crystal  symmetry  system  functional  remark  result
reaction Pt(CH2CHCH2)2* → Pt(CH2CHCH2)(CH2CHCH)* + H* on Si-terminated PtSi(011) (axes b < a < c) precovered with 15.8 Si per nm²  -  in-plane cell area 1.58 nm²  rev-vdW-DF2  the surface itself rearranges; the layer rearranges into a higher form than its reference, and a lower one may exist; the search may have missed a lower arrangement of the layer  C-H bond length in the transition state (breaking bond) 1.75 angstrom; absolute value of the transition-state imaginary frequency, frozen slab 685 cm-1; net Bader charge of the adsorbate at the transition state -1.79 e; ZPE correction to E_a,fwd -0.16 eV
Zn4SeS3  P-43m  Rh_Zn, chemically ordered alloy  r²SCAN with HSE06 band edges  less sure for a partly filled d or f shell; a charge may not be stable; the host's gap may be too narrow  (1+/2+) thermodynamic transition level above the valence band edge 0.21 eV; (1+/2+) thermodynamic transition level below the conduction band edge 2.83 eV